Simulation summary

* 4H-SiC, Ge atom occupying a Si lattice site next to a vanadium atom occupying a Si lattice site, 4H polytype, charge 0, spin 1/2, on the hexagonal site of Si and the quasi-cubic site of Si, about Cs symmetry, nucleus: Si with 4 C at 1.86 to 1.90 Å, 3.15 Å from the atom with the most spin, mean of 2 alike: HSE06 (remark: the isotropic part lacks core polarization) ²⁹Si A-tensor principal component of least magnitude -23.2 MHz, ²⁹Si A-tensor principal component of second-largest magnitude -23.5 MHz, ²⁹Si HF tensor principal value A_ii (largest in magnitude) -28.4 MHz